BiGa$_{2}$O$_{6}$Sb (Cm) by r2SCAN (remark: doubtful: the cell and its end members may not have kept one structure) => energy of mixing from BiGaO3 and SbGaO3 in the Cm structure 7.143 meV/atom